Simulation summary

According to HSE06, α-boron (under uniaxial strain of +0.75% in the [11-20] direction) has a calculated smallest direct gap of 2.574 eV. When B (amorphous) is measured, the smallest direct gap is 1.38 eV (film, from spectral dependence of imaginary permittivity, optical constants).

At the HISS level, Al4PAsSb2 [Pmm2] (remark: doubtful) shows a mean electron mass of 0.31 m_e.

At the optB88-vdW level, MgCdSn2P4 [I-4] shows an energy of mixing from CdSnP2 and MgSnP2 in the I-42d structure of -0.700 meV/atom.

According to r2SCAN, La2PtCuN [P4/mmm] has an energy of formation of -0.94 eV/atom.

According to SevenNet-0 (machine-learned potential), Ac4N2O2BrCl [C222] has a highest zone-centre vibration of the computed cell of 493.9 cm⁻¹.

At the vdW-DF-cx level, ScSbO4 [Cmmm] (remark: doubtful: it includes the strain energy of another functional's geometry) shows an energy of formation of -2.35 eV/atom.

At the EV93 level, La2GeCN4F2 [C2/m] shows a mean electronic relative permittivity of 4.568 and a long-wavelength refractive index (mean over directions) of 2.137.

At the r2SCAN level, MgHg4Se5 [I-4m2] shows a volume of 28.9 Å³/atom.

At the r2SCAN+D3(BJ) level, 1T-PdS2 [P-3m1] shows a density of states within about 0.4 eV of the Fermi level of 0.301 states/eV per atom.

According to PBEsol, ReAgF6 [R-3] has a density of states within about 0.2 eV of the Fermi level of 0.885 states/eV per atom, a spin polarisation near the Fermi level of 100 % and a largest spin moment on one atom of 1.096 μB.

At the PET-OMat-S (machine-learned potential) level, SrNi2Sb2 [P-3m1] shows an energy of formation of -0.39 eV/atom.

At the MACE-MPA-0+D3(BJ) (machine-learned potential) level, In3GaSe4 [R3m] (under uniaxial strain of -0.8% in the [11-20] direction) shows an energy relative to the unstrained cell of 0.347 meV/atom and a uniaxial stress, positive in tension of -0.487 GPa.

At the GW (G0W0@HSE06) level, Zn4SSe3 [P3m1] (-1% (0001) biaxial strain) shows a calculated band gap of 3.05 eV.

According to PBEsol, CsYIn2I4Br2 [P1] (-1% uniaxial strain along [001]) has a lattice constant a of 8.216 Å, a lattice constant b of 8.283 Å, a lattice constant c of 8.567 Å, a density of 4.207 g/cm³, a mean distance to the nearest neighbour of 3.034 Å and a shortest distance from In to its first shell of neighbours of 3.215 Å.

According to rigid-ion Morse (force field), BaSrCa2O4 [P4/mmm] has a bulk modulus of 80 GPa.

At the PET-OMat-S (machine-learned potential) level, In3GaP3Sb [R3m] (under uniaxial strain of +3% in the [1-100] direction, other dimensions fixed) shows a lowest optical phonon at the zone centre (negative if imaginary) of 38.76 cm⁻¹.

At the PBEsol level, RbKSrCaSb2 [Pmm2] shows a volume of 41.1 Å³/atom.

At the PBEsol level, Fe2PdPt [I-4m2] shows a net moment of 1.63 μB/atom.

According to MS-PBEl, Sr3Ga2SnPb [Imm2] has a volume of 32.2 Å³/atom.

At the PBEsol level, MoAsP [Pmn2_1] shows a highest zone-centre vibration of the computed cell of 455.2 cm⁻¹ and an energy of mixing from MoAs2 and MoP2 in the P-6m2 structure of 9.821 meV/atom.

According to OFR2, CaYCuAg [F-43m] (on the lattice of CaYAuAg) has a calculated band gap of 0.00 eV.

According to HSE06+D3, TaSe2H [R3m] (lattice parameters set to TaS2H values) has a calculated smallest direct gap of 2.820 eV.

According to PBEsol, GaAl2PAs2 [I-4m2] (remark: doubtful: two programs disagree under PBEsol) has a lowest optical phonon at the zone centre (negative if imaginary) of 79.77 cm⁻¹.

According to PBEsol, Zr6HfAl [P-6m2] (lattice parameters set to Ti6HfAl values) has a density of states within about 0.2 eV of the Fermi level of 0.584 states/eV per atom.

At the G0W0+BSE level, K2Mg2Si2O7 [P-31m] shows a refractive index at 589 nm with excitons of 1.689.

According to PBEsol, Mg5CdO6 [P-6m2] (on the lattice of Mg5ZnO6) has an onset of strong absorption (10 per μm) of 4.573 eV, a reflectance at 589 nm of 9.993 %, a refractive index at 589 nm of 1.915, an extinction coefficient at 589 nm of 0.118, a refractive index at 193 nm of 1.954 and an extinction coefficient at 193 nm of 0.438.

According to SCAN, WMoRuNi [Pmmm] has an energy of formation of 0.00 eV/atom.

At the MACE-MPA-0 (machine-learned potential) level, NiAu2Zn [P4/mmm] shows a volume of 15.2 Å³/atom.

At the WC level, TaW2MoP4 [P-6m2] shows a density of states within about 0.2 eV of the Fermi level of 0.413 states/eV per atom.

According to WC, LiNbRhGa [F-43m] has a mean electron mass of 0.27 m_e.

According to r2SCAN, K4CdP2 [R-3m] has a volume of 36.1 Å³/atom.

At the N12 level, TiMo7 [P4/mmm] shows a density of states within about 0.2 eV of the Fermi level of 0.533 states/eV per atom.